{"compound": "SrMg4Ge3", "space_group": "P4/mmm", "method": "SCAN", "remark": "doubtful: it includes the strain energy of another functional's geometry", "heat of formation [eV atom⁻¹]": -0.44}
{"compound": "GeIn2S2Te2", "space_group": "R3m", "method": "optB88-vdW", "heat of formation [eV atom⁻¹]": -0.43}
{"compound": "AlLa2SrN", "space_group": "P4/mmm", "method": "OFR2", "heat of formation [eV atom⁻¹]": -0.76}
{"compound": "AlGaAu2O4", "space_group": "P-6m2", "method": "r2SCAN+D4", "heat of formation [eV atom⁻¹]": -1.74}